Computed values

When the reaction Ca-O + NH3 → Ca-NH2 + H-O of one molecule with one Ca-O bond in CaMgSi2O6 with an amorphous structure (selected Ca–O bond, r = 2.31 Å, low TS and product energy, Ca (attacked) bound to 6 O, O (leaving) bound to 1 Si and 2 Ca at 108° and 132° to the bond) is calculated with r2SCAN on r2SCAN+rVV10 geometries (remark: not checked against measurements; a learned potential made the glass; other bonds change too; the search is unsure in glasses with a metal), the energy of the molecule beside the bond before it reacts (relative to the free gas and the empty glass) is -0.20 eV. We ran r2SCAN on r2SCAN+rVV10 geometries on the reaction Se-Se + H2S → Se-SH + H-Se of one molecule with one Se-Se bond in amorphous GeSe2 (at one 2.35 Å bond picked as typical, with the attacked Se bonded to 1 Se and 1 Ge, and the leaving Se to 1 Se and 1 Ge at an angle of 94° to the bond) (remark: not checked against measurements; a learned potential made the glass) and found that its energy of the molecule beside the bond before it reacts (relative to the free gas and the empty glass) is -0.02 eV. When the reaction Si-N + H2S → Si-SH + H-N of one molecule with one Si-N bond in SiOCN glass (H atomic fraction 11%, model stoichiometry Si40O40N18C10H14) (attack at Si bearing 2 O and 2 N, one 1.74 Å bond chosen as representative, leaving N attached to 3 Si with its other bonds 107° and 124° from it) is calculated with PBE0-D3(BJ) on r2SCAN+rVV10 geometries (remark: not checked against measurements; the glass is a bond-switching model), the energy of the molecule beside the bond before it reacts (relative to the free gas and the empty glass) is -0.66 eV. We ran rev-vdW-DF2 on r2SCAN+rVV10 geometries on the reaction Si-C + H2 → Si-H + H-C of one molecule with one Si-C bond in hydrogenated amorphous SiCN with 21 atomic percent hydrogen (simulated as Si46N32C26H28) (for one representative 1.91 Å Si–C bond, attacked Si coordinated by 2 N and 2 C, leaving C by 1 H and 3 Si, at 97°, 112° and 127° to the breaking bond) (remark: not checked against measurements; the glass is a bond-switching model; this glass's gap and easiest reactions may be those of defects) and found that its energy of the molecule beside the bond before it reacts (relative to the free gas and the empty glass) is -0.07 eV.